1. orthorhombic Ca2Pd12AgTl (space group Cmme), boron interstitial defect: BEEF-vdW E_b of one added B atom 1.79 eV, ΔV on adding one B atom 7.6 Å3, change in total cell magnetisation on addition of one boron atom 0.00 μ_B
2. cubic CaPt3 (space group Pm-3m), boron interstitial defect: DFT (r2SCAN) E_b of one added B atom 2.07 eV, ΔV on adding one B atom 8.5 Å3, change in total cell magnetisation on addition of one boron atom 0.00 μ_B
3. rhombohedral Pd2Pt3 (space group R-3m), boron interstitial defect: DFT (r2SCAN) E_b of one added B atom 1.02 eV, ΔV on adding one B atom 7.7 Å3, change in total cell magnetisation on addition of one boron atom -5.57 μ_B
4. tetragonal MgPt5Si (space group P4/mmm), boron interstitial defect: DFT (r2SCAN) E_b of one added B atom 0.78 eV, ΔV on adding one B atom 10.7 Å3, change in total cell magnetisation on addition of one boron atom 0.00 μ_B
5. cubic Y8Ru3Pt21 (space group Fm-3m), boron interstitial defect: DFT (r2SCAN) E_b of one added B atom 3.01 eV, ΔV on adding one B atom 2.5 Å3, change in total cell magnetisation on addition of one boron atom -2.88 μ_B
6. CaPd4Al (space group I4/mmm), interstitial B: DFT (r2SCAN) E_b of one added B atom 2.08 eV, ΔV on adding one B atom 6.2 Å3, change in total cell magnetisation on addition of one boron atom 0.00 μ_B